| Compound | Symmetry | Method | Theoretical band gap [eV] | experiment |
|---|---|---|---|---|
| Ta2ZnO6 | #136 | GLLB-SC | 5.4 | Ta2ZnO6 (Pbcn): band gap = 4.36 eV |